Computed values

Formula; Space group; Case; Theory; Workfunction [eV]
MgPd6Zn5; Cmmm; (010) surface, 6.1 Å film; HSE06 hybrid DFT; 4.4